Computed values

clean α-Al₂O₃(0001) slab, surface Al atom (bonded to 3 O, and to F of the adsorbate; 0.4 Å above the adsorbate-free surface's top heavy atom) beside intact adsorbed SiF2, at a coverage of 0.73/nm²
functional: r2SCAN+rVV10
remark: partly dissociated, with a bond stretched by over 18%; at best metastable, as a reacted form is lower
shortest Al–O bond length: 1.70 Å
longest Al-O bond distance: 1.81 Å
substrate–adsorbate bond distance d(Al–F): 1.81 Å